At the DFT (r2SCAN) level, NiAs-type manganese antimonide [P6₃/mmc, No. 194] shows a largest site-resolved magnetic moment of 3.88 μ_B, a spontaneous magnetization of 1.00 T, an abs(P(EF)) of 4 % and an energy gain of the FM state over the most stable alternative spin configuration of 80 meV per magnetic atom. Experiment gives it an ordered moment of 3.3 μB (NiAs type, powder, for Mn, 293 K, magnetic form factor extrapolated to zero scattering vector, neutron diffraction) and a saturation magnetisation of 0.892 T (298 K).
At the DFT (r2SCAN) level, Y5Pd2 [C2/c] (remark: the magnetic order is undecided) shows a largest site-resolved magnetic moment of 0.03 μ_B, a spontaneous magnetization of 0.02 T, an abs(P(EF)) of 13 % and an energy gain of the FM state over the most stable alternative spin configuration of 3 meV per magnetic atom.
According to DFT (r2SCAN), 9R-barium manganite has a largest site-resolved magnetic moment of 2.43 μ_B, a spontaneous magnetization of 0.00 T and an energy gain of the FM state over the most stable alternative spin configuration of -98 meV per magnetic atom. When BaMnO3 (hexagonal, P63/mmc) is measured, the ordered moment is 3 μB (for Mn, 1.8 K).
At the DFT (r2SCAN) level, Co₃FeGe [Cmcm, No. 63] shows a largest site-resolved magnetic moment of 3.02 μ_B, a spontaneous magnetization of 1.54 T, an abs(P(EF)) of 37 % and an energy gain of the FM state over the most stable alternative spin configuration of 111 meV per magnetic atom.